Within DFT (LDA), the magnesium vanadium oxide MgVO3 (space group #63) is found to have a max. atomic spin moment ms of 1.102 μB.
Within r²SCAN+rVV10, the cadmium manganese mercury telluride Cd2MnHgTe4 (space group #25) is found to have a max. atomic spin moment ms of 4.473 μB.
Within PBEsol+D3(BJ)+U, the lithium dysprosium selenide LiDySe2 (space group #166) is found to have a max. atomic spin moment ms of 4.954 μB.
Within DFT-PBEsol, the neutral H interstitial (H_i) in MgK2C2O6 (space group #166) (33-atom cell) (remark: doubtful: the result may have an error that comes from the set-up or the analysis) is found to have a max. atomic spin moment ms of 0.235 μB.
Within r²SCAN+rVV10, an isolated sheet of CoC4N2H4Cl2 is found to have a max. atomic spin moment ms of 2.554 μB.
Within DFT (LDA), the molybdenum oxide MoO2 (space group #225) (remark: doubtful: the moment doesn't fit the electron count, so bands are partly filled on this k-mesh) is found to have a max. atomic spin moment ms of 1.214 μB.
A Br substitutional on Se (Br_Se) (site 1 of 4) in GaIn7Se4S4 (space group #1) (1 in 8) was studied in mTASK, where its max. atomic spin moment ms equals 0.071 μB.
A (110)-oriented surface of copper molybdenum oxide CuMoO4 (space group #63) (9.6 Å film) was studied in MGGAC (remark: doubtful: differences from other cells or methods may come from unequal k-meshes, smearings or other settings), where its max. atomic spin moment ms equals 0.707 μB.
Within LDA+U, SrNi2As2O8 (space group R-3) is found to have a max. atomic spin moment ms of 1.699 μB.
Within DFT (r2SCAN), a film with its surfaces parallel to the (110) planes of magnesium scandium manganese sulfide Mg2Sc2MnS6 (about 10 Å thick (on the ordered crystal's own axes)) is found to have a max. atomic spin moment ms of 4.395 μB.
Cs substituting for Ba in Ruddlesden-Popper Ba2ZrO4 (space group I4/mmm) (1 in 10) was studied in DFT (r2SCAN), where its max. atomic spin moment ms equals 0.190 μB.
Within HISS, a P substitutional on Se (P_Se) in yttrium cadmium selenide Y2CdSe4 (space group #141) (1 in 16) is found to have a max. atomic spin moment ms of 0.460 μB.